DFT results

* C_B(-1,-1) C_B(0,0) C_B(1,0) C_B(1,1) C_N(-1,-1) C_N(0,0) C_N(1,0) Be_B(0,-1) defect complex in hBN at strain ε = (0%, +1%): ΔSCF with r2SCAN T1 energy above the ground state 2.53 eV